Computed values

harmonic transition-state theory on optB88-vdW//rev-vdW-DF2 gives the dissociation of adsorbed CH3CH(CH3)OH into adsorbed CH3CH(CH3)O and H on the Rh(111) surface precovered with 1.9 MeCp ligands per nm² (1.57 nm² of surface per periodic cell) (remark: the same calculation in rev-vdW-DF2 missed its lab check on clean surfaces' barriers; may be too fast, as any rise to the separated fragments isn't counted) a base-10 logarithm of the forward reaction rate constant in s⁻¹ at 200 °C of 7.6, a base-10 logarithm of the forward reaction rate constant in s⁻¹ at 300 °C of 8.5 and a base-10 logarithm of the forward reaction rate constant in s⁻¹ at 400 °C of 9.1.

harmonic transition-state theory on optB88-vdW//rev-vdW-DF2 gives NH3* → NH2* + H* on Mo(321) precovered with 1.2 C6H6/nm² (1.67 nm² of surface per periodic cell) (remark: the same calculation in rev-vdW-DF2 missed its lab check on clean surfaces' barriers) a base-10 logarithm of the forward reaction rate constant in s⁻¹ at 200 °C of 6.8, a base-10 logarithm of the forward reaction rate constant in s⁻¹ at 300 °C of 7.7, a base-10 logarithm of the forward reaction rate constant in s⁻¹ at 400 °C of 8.4 and a log10 of the reverse reaction rate per site in s⁻¹ at unit coverages and 300 °C of -4.9.

harmonic transition-state theory on rev-vdW-DF2 gives Ru(acac)3(ads) → Ru(CH3C(O)CHC(CH2)O)(acac)2(ads) + H(ads) on Si-precovered Ru(10-15) (5.9 Si/nm²) (1.69 nm² cell, acac: acetylacetonate) (remark: this method missed its lab check on clean surfaces' barriers; may be too fast, as any rise to the separated fragments isn't counted) a base-10 logarithm of the forward reaction rate constant in s⁻¹ at 200 °C of 11.2, a base-10 logarithm of the forward reaction rate constant in s⁻¹ at 300 °C of 11.6, a base-10 logarithm of the forward reaction rate constant in s⁻¹ at 400 °C of 11.9 and a log₁₀ of the surface reaction probability per collision from the gas phase at 300 °C of 0.0.

harmonic transition-state theory on RPBE//rev-vdW-DF2 predicts that the reaction Ir(hfac)(CO)2* + H* → Ir(CO)2* + Hhfac* on Ir(211) precovered with 5.5 H per nm² (1.82 nm² cell, Hhfac: hexafluoroacetylacetone (enol), hfac: hexafluoroacetylacetonate) (remark: may be too fast, as any rise to the separated fragments isn't counted) has a log10 of the forward rate constant in s⁻¹ at 200 °C, per site at unit coverages of 5.4, a log10 of the forward rate constant in s⁻¹ at 300 °C, per site at unit coverages of 6.7 and a log10 of the forward rate constant in s⁻¹ at 400 °C, per site at unit coverages of 7.7.

harmonic transition-state theory on r2SCAN+rVV10//rev-vdW-DF2 predicts that the NiSi(010) surface step CH3C(ad) → CH2C(ad) + H(ad) (Ni/Si-terminated, cell edges b < a < c) (remark: the same calculation in rev-vdW-DF2 missed its lab check on barriers) has a base-10 logarithm of the forward reaction rate constant in s⁻¹ at 200 °C of 7.9, a base-10 logarithm of the forward reaction rate constant in s⁻¹ at 300 °C of 8.7, a base-10 logarithm of the forward reaction rate constant in s⁻¹ at 400 °C of 9.3 and a log10 of the reverse reaction rate per site in s⁻¹ at unit coverages and 300 °C of 5.5.

harmonic transition-state theory on rev-vdW-DF2 predicts that the reaction Cu(iPr-amd)* + H* → Cu* + HiPr-amd* on Al/Cu-terminated θ-CuAl2(101) (HiPr-amd: N,N'-diisopropylacetamidine, iPr-amd: N,N'-diisopropylacetamidinate) (remark: this method missed its lab check on barriers) has a log10 of the forward rate constant in s⁻¹ at 200 °C, per site at unit coverages of -0.9, a log10 of the forward rate constant in s⁻¹ at 300 °C, per site at unit coverages of 1.6, a log10 of the forward rate constant in s⁻¹ at 400 °C, per site at unit coverages of 3.4 and a log10 of the reverse reaction rate per site in s⁻¹ at unit coverages and 300 °C of 5.3.

harmonic transition-state theory on r2SCAN+rVV10//rev-vdW-DF2 predicts that the surface dissociation step AlHCl2* + * → AlHCl* + Cl* on Al/Ru-terminated RuAl(110) (remark: the same calculation in rev-vdW-DF2 missed its lab check on barriers; the slab's lower magnetic state isn't used) has a base-10 logarithm of the forward reaction rate constant in s⁻¹ at 200 °C of 11.2, a base-10 logarithm of the forward reaction rate constant in s⁻¹ at 300 °C of 11.5, a base-10 logarithm of the forward reaction rate constant in s⁻¹ at 400 °C of 11.7, a log10 of the reverse reaction rate per site in s⁻¹ at unit coverages and 300 °C of 9.7 and a log₁₀ of the surface reaction probability per collision from the gas phase at 300 °C of 0.0.

harmonic transition-state theory on optB88-vdW//rev-vdW-DF2 gives the reaction cyclo[C(CH)CCCHCH]* → cyclo[CCCCHCH]* + CH* on Al-terminated D023-ZrAl3(110) (remark: the same calculation in rev-vdW-DF2 missed its lab check on barriers) a base-10 logarithm of the forward reaction rate constant in s⁻¹ at 200 °C of -3.7, a base-10 logarithm of the forward reaction rate constant in s⁻¹ at 300 °C of -0.7, a base-10 logarithm of the forward reaction rate constant in s⁻¹ at 400 °C of 1.4 and a log10 of the reverse reaction rate per site in s⁻¹ at unit coverages and 300 °C of 2.2.

harmonic transition-state theory on rev-vdW-DF2 gives the reaction Co(Cp)* + H* → Co* + CpH* on Co/Si-terminated CoSi2(110) (remark: this method missed its lab check on barriers; the saddle is only one stage's, and another may be higher; DFT didn't follow the whole path) a log10 of the forward rate constant in s⁻¹ at 200 °C, per site at unit coverages of 4.6, a log10 of the forward rate constant in s⁻¹ at 300 °C, per site at unit coverages of 6.3, a log10 of the forward rate constant in s⁻¹ at 400 °C, per site at unit coverages of 7.5 and a log10 of the reverse reaction rate per site in s⁻¹ at unit coverages and 300 °C of 2.0.

harmonic transition-state theory on r2SCAN+rVV10//rev-vdW-DF2 predicts that the elementary step PH2* + * → PH* + H* on NiAl(100) with Al termination (remark: the same calculation in rev-vdW-DF2 missed its lab check on barriers) has a base-10 logarithm of the forward reaction rate constant in s⁻¹ at 200 °C of 6.4, a base-10 logarithm of the forward reaction rate constant in s⁻¹ at 300 °C of 7.6, a base-10 logarithm of the forward reaction rate constant in s⁻¹ at 400 °C of 8.5 and a log10 of the reverse reaction rate per site in s⁻¹ at unit coverages and 300 °C of -1.3.

harmonic transition-state theory on optB88-vdW//rev-vdW-DF2 predicts that the reaction Hf(HN(CH3)2)(N(CH3)2)2Cp(NH)* → Hf(N(CH3)2)2Cp(NH)* + HN(CH3)2* on Hf/N-terminated HfN(100) (remark: the same calculation in rev-vdW-DF2 missed its lab check on barriers; the barrier may be far too high, as the path may not begin at the reactant's lowest pose; no saddle, as the path falls straight to the products) has a base-10 logarithm of the forward reaction rate constant in s⁻¹ at 200 °C of 3.1, a base-10 logarithm of the forward reaction rate constant in s⁻¹ at 300 °C of 4.6, a base-10 logarithm of the forward reaction rate constant in s⁻¹ at 400 °C of 5.7 and a log10 of the reverse reaction rate per site in s⁻¹ at unit coverages and 300 °C of -1.3.

harmonic transition-state theory on rev-vdW-DF2 gives the elementary step *Si3H8 → *SiH3SiH2SiH2 + *H on Si-terminated C54-TiSi2(111) in the presence of 3.7 preadsorbed N(CH3)2 per nm² (1.36 nm² of surface per periodic cell) (remark: this method missed its lab check on clean surfaces' barriers; an adsorbed state may be short-lived; it may split as it lands; the surface itself rearranges; the layer rearranges into a higher form than its reference, and a lower one may exist) a base-10 logarithm of the forward reaction rate constant in s⁻¹ at 200 °C of 2.4, a base-10 logarithm of the forward reaction rate constant in s⁻¹ at 300 °C of 3.8 and a base-10 logarithm of the forward reaction rate constant in s⁻¹ at 400 °C of 4.8.

harmonic transition-state theory on rev-vdW-DF2 predicts that the reaction RhF6* → RhF5* + F* on Si-terminated MnP-type RhSi(011) (axes b < a < c) precovered with 7.6 I per nm² (1.58 nm² of surface per periodic cell) (remark: this method missed its lab check on clean surfaces' barriers; the layer rearranges into a higher form than its reference, and a lower one may exist; may be too fast, as any rise to the separated fragments isn't counted) has a base-10 logarithm of the forward reaction rate constant in s⁻¹ at 200 °C of 9.8, a base-10 logarithm of the forward reaction rate constant in s⁻¹ at 300 °C of 10.2 and a base-10 logarithm of the forward reaction rate constant in s⁻¹ at 400 °C of 10.6.

harmonic transition-state theory on rev-vdW-DF2 predicts that the elementary step SiH4* → SiH3* + H* on the Si termination of tetragonal WSi2(112) at 8.0 nm⁻² Cl precoverage (1.24 nm² of surface per periodic cell) (remark: this method missed its lab check on clean surfaces' barriers; the surface itself rearranges; the layer rearranges into a lower form than its reference; the layer has a lower arrangement that the search missed; counts from the reactant's rearranged layer; may include a further rebuilding of the surface) has a base-10 logarithm of the forward reaction rate constant in s⁻¹ at 200 °C of -6.1, a base-10 logarithm of the forward reaction rate constant in s⁻¹ at 300 °C of -3.1 and a base-10 logarithm of the forward reaction rate constant in s⁻¹ at 400 °C of -1.0.

harmonic transition-state theory on r2SCAN+rVV10//rev-vdW-DF2 gives the elementary step CH2C* + * → CHC* + H* on Ni2Al3(10-11) with Al termination (remark: the same calculation in rev-vdW-DF2 missed its lab check on barriers) a base-10 logarithm of the forward reaction rate constant in s⁻¹ at 200 °C of -3.0, a base-10 logarithm of the forward reaction rate constant in s⁻¹ at 300 °C of -0.1, a base-10 logarithm of the forward reaction rate constant in s⁻¹ at 400 °C of 1.9 and a log10 of the reverse reaction rate per site in s⁻¹ at unit coverages and 300 °C of 4.0.

harmonic transition-state theory on r2SCAN+rVV10//rev-vdW-DF2 predicts that the reaction Al(acac)(CH3)2* → Al(acac)(CH3)* + CH3* on Al/Cu-terminated η2-CuAl(001) (axes b < c < a) (acac: acetylacetonate) (remark: the same calculation in rev-vdW-DF2 missed its lab check on barriers) has a base-10 logarithm of the forward reaction rate constant in s⁻¹ at 200 °C of 8.5, a base-10 logarithm of the forward reaction rate constant in s⁻¹ at 300 °C of 9.2, a base-10 logarithm of the forward reaction rate constant in s⁻¹ at 400 °C of 9.7, a log10 of the reverse reaction rate per site in s⁻¹ at unit coverages and 300 °C of 4.4 and a log₁₀ of the surface reaction probability per collision from the gas phase at 300 °C of 0.0.